compound	symmetry	theory	remark	energy relative to the composition-weighted average of K3ScF6 and K3ScH6 in their C2/m forms [meV/atom]
monoclinic K3ScH2F4	C2/m, #12	PET-MAD-S 1.6 (machine-learned potential)	doubtful: the cell and its end members may not have kept one structure	-7.857
triclinic K3ScH5F	P1, #1	r²SCAN	doubtful: the cell and its end members may not have kept one structure	-2.843